Simulation summary

DD-PBE0 run on BaSr2CaSb2O in I4mm finished: calculated VBM–CBM gap = 1.60 eV
hybrid DFT (HSE06) run on Sr₂Rh₅Zn₅ in Pmmm finished: N(E) within ~0.4 eV of EF = 0.358 states/eV per atom
DFT (r2SCAN) run on (1 1 0) Ag₂GeTe₃ surface in Cmc2₁, 19.8 Å thick layer finished: surface energy σ = 0.21 J m⁻²
PET-OMat-S (machine-learned potential) run on ordered BAl₁.₅In₁.₅Sb₂As₂ in C2 finished: formation energy from the elements = 0.03 eV atom⁻¹
MACE-MPA-0 (machine-learned potential) run on Hf3Co in Pm-3n finished: mean atomic volume = 19.2 A^3/atom
DFT (PBEsol) run on Si₁₁Ge in C2 finished: mean atomic volume = 18.1 A^3/atom
DFT (LDA) run on Pt₃NiSe₈ in R3̄m finished: N(E) within ~0.4 eV of EF = 0.273 states/eV per atom
DFT (r2SCAN) run on TiCoGe2 in P4/nmm, (100) surface, 3.7 Å film (remark: doubtful) finished: N(E) within ~0.2 eV of EF = 0.603 states/eV per atom